DFT results

Q: What does DFT-r2SCAN give for As4 Be1 Pb2 Zn1 in No. 121?
A: The computed VBM–CBM gap is 0.00 eV.

Q: What does r2SCAN+D3(BJ) give for F1 Ga1 S1 in No. 156 (at 0.5 gigapascals)?
A: The direction-averaged hole mass mh (harmonic mean) is 1.809 m0.